crystal, case, functional, remark, "infrared intensity (per cell, summed over both in-plane directions) [km/mol]"
α-cristobalite SiO2(101) with 4.9 NH2 per nm², "band of the Si-N stretch of NH2 bonded to Si (one mode per cell) at the reacting site after the step N-H* + Hf(NEtMe)4 → N-Hf(NEtMe)3* + HNEtMe, 1.6 nm² cell", PBEsol, "not checked against measurements; one of several forms of this termination; the product may have lower forms; rough, from few k-points", 40